First-principles data

Calculations on Cs2Al2O(PO4)2 (space group No. 2) with DFT (r2SCAN) yield a B0 of 32 GPa.
With r2SCAN+U, we obtain for α-lithium iron phosphate a me* of 5.60 m_0.